Calculated properties

Ru₄Fe₄Ir [I4/mmm, #139] by hybrid DFT (HSE06) -> net magnetic moment 1.3 μB/atom
MgSrBaAs₂(100) slab [Cmc2₁, #36], 4.5-Å-thick slab by hybrid DFT (HSE06) -> electron affinity 1.5 eV
Y3Ga2Sn2 [C2/m] by PET-OMat-S (machine-learned potential) -> shear modulus (Hill average) 34.35 GPa, Young's modulus (Hill average) 87.14 GPa, highest zone-centre vibration of the computed cell 242.2 cm⁻¹, Poisson's ratio (Hill average) 0.269, longitudinal speed of sound in a polycrystal 4.217 km/s, transverse speed of sound in a polycrystal 2.372 km/s
chalcopyrite CdSiAs2 [I-42d] by DFT (r2SCAN) -> volume 24 Å³/atom